{"formula": "orthorhombic Cs1 Pd4 Rb2 Sn2", "sg": "Fmm2", "xc": "r2SCAN+rVV10", "theoretical density [g cm⁻³]": 4.81, "ΔE vs. competing phases [meV atom⁻¹]": 57, "cohesive energy [eV atom⁻¹]": 3.34, "electronic DOS g(E_F) [per eV per atom]": 0.55}
{"formula": "trigonal Cl1 F2 In1(101̄0)", "sg": "P3₂21", "xc": "r2SCAN+rVV10", "remark": "from the mean of two faces 0.4 eV apart", "semilocal ionisation potential IP = E_vac − E_V [eV]": 9.34, "depth of the conduction band minimum below the vacuum level in semilocal DFT [eV]": 6.14}
{"formula": "monoclinic Ag4 Ba2 Se5", "sg": "C2/m", "xc": "r2SCAN+rVV10", "bulk elastic modulus [GPa]": 48}
{"formula": "orthorhombic Hf4 N6 Tl1", "sg": "Cmcm", "xc": "a learned potential, on a structure that the potential relaxed and DFT didn't", "volume of the MLFF-optimized structure without DFT optimization [Å3/atom]": 12.85, "formation energy from a machine-learning potential on its own relaxed structure without DFT relaxation [eV atom⁻¹]": -1.290, "MLIP energy above competing phases (MLIP-relaxed structure, no DFT relaxation) [meV atom⁻¹]": 230}
{"formula": "monoclinic Bi2 Sb2 Se5 Te1(001)", "sg": "P2/m", "xc": "r2SCAN+rVV10", "E_vac − E_VBM [eV]": 5.62}
{"formula": "Mn4AlBi2Sb2", "sg": "P42/m", "xc": "r2SCAN", "maximum on-site magnetic moment [μ_B]": 3.94, "magnetization [T]": 0.86, "absolute value of the spin polarization at E_F [%]": 28, "energy of the lowest non-ferromagnetic order relative to the ferromagnetic state [meV per magnetic atom]": 28}
{"formula": "monoclinic Ag2 Al2 Cu1 O12 V3", "sg": "C2/c", "xc": "r2SCAN+rVV10", "cell volume per atom [Å3/atom]": 11.6}
{"formula": "trigonal H1 Mo5 Se2 Ta1 Te6", "sg": "P3₁", "xc": "r2SCAN", "cell volume per atom [Å3/atom]": 24.2}
{"formula": "Ir3In6Te", "sg": "Fmm2", "case": "(131) surface", "xc": "r2SCAN", "surface energy per unit area [J/m²]": 0.96}
{"formula": "rhombohedral Ca2 Se1 Te1", "sg": "R3̄m", "case": "point defect Vac_Se⁰", "xc": "r2SCAN+rVV10 with the RPA's correction", "RPA-corrected selenium vacancy formation energy [eV]": 5.21}
{"formula": "Pt2B", "sg": "P63/mmc", "case": "(10-13) surface", "xc": "r2SCAN", "surface energy per unit area [J/m²]": 1.28}
{"formula": "tetragonal Al3 Ir4 Rb1 Sb1(001)", "sg": "P4/nmm", "xc": "r2SCAN+rVV10", "surface energy per unit area [J/m²]": 0.13}
{"formula": "orthorhombic Ba4 Cs5 Nb4 O16", "sg": "Cmmm", "xc": "r2SCAN+rVV10", "theoretical density [g cm⁻³]": 5.39, "ΔE vs. competing phases [meV atom⁻¹]": 54, "cohesive energy [eV atom⁻¹]": 5.73, "electronic DOS g(E_F) [per eV per atom]": 0.09}
{"formula": "rhombohedral Nb2 Pb1 S4 Sn1(0001)", "sg": "R3̄m", "xc": "r2SCAN+rVV10", "surface energy per unit area [J/m²]": 0.59}
{"formula": "rhombohedral Mo3 O12 Rh2", "sg": "R3̄", "xc": "r2SCAN", "formation energy from the elements [eV atom⁻¹]": -1.72}
{"formula": "tetragonal In1 O6 Pa1 Ra2(001)", "sg": "P4/mmm", "xc": "r2SCAN", "remark": "may be polar", "surface energy per unit area [J/m²]": 1.09}
{"formula": "tetragonal O2 Se1", "sg": "I4/m", "xc": "G0W0 with spin-orbit coupling", "calculated VBM–CBM gap [eV]": 6.46}
{"formula": "hexagonal Ga6 Pt8 Y3", "sg": "P6̄m2", "xc": "r2SCAN", "formation energy from the elements [eV atom⁻¹]": -0.94}
{"formula": "LiInHfZrS6", "sg": "C2", "case": "(001) surface", "xc": "r2SCAN+rVV10", "surface energy per unit area [J/m²]": 0.27}
{"formula": "tetragonal Sb1 Si1 Zr1(114)", "sg": "I4/mmm", "xc": "r2SCAN", "E_vac − E_F [eV]": 4.53}
{"formula": "CsAl2Ti4N3", "sg": "P-3", "case": "no spin", "xc": "r2SCAN+rVV10", "formation energy from the elements [eV atom⁻¹]": -1.26}
{"formula": "tetragonal Bi2 O6 Y1", "sg": "I4/mmm", "xc": "r2SCAN+rVV10", "cell volume per atom [Å3/atom]": 12.7}
{"formula": "tetragonal I7 In2 K2 Rb1 Tl2", "sg": "I4/mmm", "xc": "r2SCAN", "net magnetic moment μ [μB per atom]": 0.00}
{"formula": "trigonal Ge1 In2 Ni2(0001)", "sg": "P3̄m1", "xc": "RPBE", "E_ad of C using RPBE [eV]": 3.15, "RPBE-calculated adsorption energy E_ads for CH₃ [eV]": 0.66, "RPBE adsorption energy of C relative to that of CH₃ [eV]": 2.49}
{"formula": "tetragonal F1 Nb11 O39 Pd1 Sr8 Tl4", "sg": "P4", "xc": "r2SCANh", "calculated VBM–CBM gap [eV]": 2.35}
{"formula": "Eu2Si", "sg": "Pnma", "xc": "r2SCAN", "formation energy from the elements [eV atom⁻¹]": -0.54}
{"formula": "orthorhombic Ge3 Sc2 Te1", "sg": "Cmcm", "xc": "r2SCAN", "net magnetic moment μ [μB per atom]": 0.00}
{"formula": "triclinic Ag1 Cr2 F7", "sg": "P1̄", "xc": "r2SCAN", "net magnetic moment μ [μB per atom]": 0.00}
{"formula": "orthorhombic Cl2 Cu3 Se1(010)", "sg": "Imm2", "case": "slab: large", "xc": "r2SCAN", "O adsorption energy (r2SCAN) [eV]": 2.12, "r²SCAN adsorption energy of OOH [eV]": 4.21, "r²SCAN adsorption energy difference ΔE_O − ΔE_OOH [eV]": -2.09}
{"formula": "orthorhombic B16 Rh1 Ru7", "sg": "Imm2", "xc": "r2SCAN", "G [GPa]": 163, "E [GPa]": 413}
{"formula": "hexagonal C1 Si1 V2", "sg": "P6₃/mmc", "xc": "HSE06", "calculated VBM–CBM gap [eV]": 0.00}
{"formula": "NiCu12Ga3", "sg": "P63/mmc", "xc": "r2SCAN", "bulk elastic modulus [GPa]": 157}